Sb₂SeSI₂ (#26)
functional: DFT-LDA
remark: doubtful: it includes the strain energy of another functional's geometry
enthalpy of mixing ΔH_mix from the Pnma end members SbSeI and SbSI: 4.436 meV atom⁻¹